{"formula": "RuNi2Cu2(11-20)", "sg": "#166", "case": "7.7 Å thin film", "xc": "DFT-PBEsol", "work function Φ [eV]": 4.58}
{"formula": "CaZnPb(11-20)", "sg": "#186", "case": "11.8 Å thin film", "xc": "r²SCAN+SOC", "work function Φ [eV]": 3.63}
{"formula": "Mo4GaGeC2", "sg": "P-6m2", "case": "(11-20) surface, 7.7 Å film", "xc": "DFT (LDA)", "work function Φ [eV]": 4.62}
{"formula": "Ni2AgCuIn8(110)", "sg": "#89", "case": "4.6 Å thin film", "xc": "DFT-PBEsol", "work function Φ [eV]": 4.21}
{"formula": "Ta5WC6(110)", "sg": "#12", "case": "8.9 Å thin film", "xc": "optPBE-vdW", "work function Φ [eV]": 4.13}
{"formula": "Fe7Co2(0001)", "sg": "#164", "case": "21.8 Å thin film", "xc": "DFT-HSE06", "remark": "doubtful: the cells may be in different spin or electronic states, so their differences needn't come from the stated change", "work function Φ [eV]": 3.54}
{"formula": "YbRu2Ge2", "sg": "I4/mmm", "case": "(100) surface, 6.3 Å film", "xc": "DFT-r2SCAN", "work function Φ [eV]": 4.28}
{"formula": "V4WRu", "case": "slab cut parallel to the (110) plane, thickness: approx. 8 Å", "xc": "DFT (LDA)", "work function Φ [eV]": 4.95}